DFT results

[MACE-MPA-0 (machine-learned potential)] Ba2LaLuPd4P4 [C2/m]: atomic volume = 22.1 Å³/atom
[r2SCAN] IrBiS (iridium bismuth sulfide) [Pca2₁]: mass per unit volume = 12.12 g/cc, average distance from each atom to its closest neighbor = 2.488 Å, lattice parameter a = 6.198 Å, b = 6.178 Å, unit cell dimension c = 6.202 Å, mean bond length between the Bi site and its 4 nearest neighbours = 2.683 Å [expt.: IrBiS (pyrite type, P213): density = 12.41 g/cm³ (298 K, ordered, X-ray density)]
[LDA] Cu₂YBiO₆ (copper yttrium bismuth oxide) [R3]: calculated band-gap energy = 0.00 eV
[PBEsol+SOC] SmRh₃B (samarium rhodium boride) [Pm3̄m]: density of states N(E) averaged over approximately E_F ± 0.4 eV = 1.872 states/eV per atom, maximum site-projected spin moment = 5.116 μB, maximum absolute local orbital moment = 2.169 μB